Calculated properties

We ran transition-state theory on r2SCAN+rVV10 on the reaction Hf(NMe2)4 → C8H23HfN4* + H* (by C-H scission; Hf(NMe2)4 = tetrakis(dimethylamido)hafnium) at a full inhibitor layer of methanesulfonic acid (bound by MeSO3H → CH3SO3* + ½ H2; 5.7 per nm²), less one molecule per cell, on clean Ru(0001) (lateral cell area 1.57 nm², under 10 Pa of gas) (remark: not checked against measurements; a product has no bond to the surface, and might desorb; assumes that the H is carried off; the inhibitors move aside, over an unknown barrier; with estimated vibrations) and found that its base-10 logarithm of the per-site net rate in s⁻¹ at 150 °C, assuming no competing reactions is 2.0, its base-10 logarithm of the per-site net rate in s⁻¹ at 250 °C, assuming no competing reactions is 0.3 and its base-10 logarithm of the per-site net rate in s⁻¹ at 350 °C, assuming no competing reactions is -0.8.
We ran transition-state theory on HSE06-D3(BJ)//r2SCAN+rVV10 on the reaction O-H* + HfCp2Cl2 → O-Hf(C5H5)Cl2* + CpH (HfCp2Cl2 = dichlorobis(cyclopentadienyl)hafnium) on a-SiO2 (4.1 OH/nm²) (lateral cell area 1.45 nm², under 10 Pa of gas) (remark: r2SCAN+rVV10 missed its lab check on sticking probabilities; a higher saddle may lie on the way; includes a surface proton's move; one patch of a glass that a learned potential made; the adsorbed and transition states count from slightly different forms of the surface; the slab has a lower form; with estimated vibrations) and found that its base-10 logarithm of the per-site net rate in s⁻¹ at 150 °C, assuming no competing reactions is -6.5, its base-10 logarithm of the per-site net rate in s⁻¹ at 250 °C, assuming no competing reactions is -3.9, its base-10 logarithm of the per-site net rate in s⁻¹ at 350 °C, assuming no competing reactions is -3.8 and its base-10 logarithm of the per-site net rate in s⁻¹ at 450 °C, assuming no competing reactions is -3.7.
We ran transition-state theory on HSE06-D3(BJ)//r2SCAN+rVV10 on the reaction C3H8Cl2NSi* + H* → C3H9Cl2NSi at a full inhibitor layer of trichloro(propyl)silane (bound by Si(nPr)Cl3 + H* → SiC3H7Cl2* + HCl; 2.6 per nm²) on amorphous Si3N4 with 4.3 NH2 and 4.3 NH per nm² (1.16 nm² cell) (remark: r2SCAN+rVV10 missed its lab check on layers' densities and losses; its edge-sharing tetrahedra may be unusually reactive; one patch of a glass that a learned potential made; other bonds change too; the loss may only thin the layer; the slab has a lower form) and found that its base-10 logarithm of the per-site net rate in s⁻¹ at 150 °C, assuming no competing reactions is -19.6, its base-10 logarithm of the per-site net rate in s⁻¹ at 250 °C, assuming no competing reactions is -13.0, its base-10 logarithm of the per-site net rate in s⁻¹ at 350 °C, assuming no competing reactions is -8.7 and its base-10 logarithm of the per-site net rate in s⁻¹ at 450 °C, assuming no competing reactions is -5.7.
When the reaction [CH3S]* + Hf(NMe2)4 → NMe2* + [CH3S]Hf(NMe2)3 (Hf(NMe2)4 = tetrakis(dimethylamido)hafnium) at a full inhibitor layer of methanethiol (bound by MeSH → CH3S* + ½ H2; 8.1 per nm²) on clean W(110) (lateral cell area 1.48 nm², under 10 Pa of gas) is calculated with transition-state theory on optB88-vdW//r2SCAN+rVV10 (remark: not checked against measurements; from a constrained structure, not a true saddle; the final products' energy is unknown; with estimated vibrations), the base-10 logarithm of the per-site net rate in s⁻¹ at 150 °C, assuming no competing reactions is -57.2, the base-10 logarithm of the per-site net rate in s⁻¹ at 250 °C, assuming no competing reactions is -47.6 and the base-10 logarithm of the per-site net rate in s⁻¹ at 350 °C, assuming no competing reactions is -41.0.